Calculated properties

ML PtS2/ML Al2Te3 vdW heterostructure (Al2Te3 in the polar α-In2Se3 phase), 2×2 on √3×√3R30°, polar layer lattice-matched by strain, shift on flipping the polar layer from P away from PtS2 to P toward it; HSE06 on r2SCAN+rVV10 geometries (remark: not checked against measurements); change in the conduction band discontinuity ΔE_c (PtS2 minus polar layer) -1.484 eV; change in the average electrostatic potential at the PtS2 atoms relative to that at the polar-layer atoms 1.410 V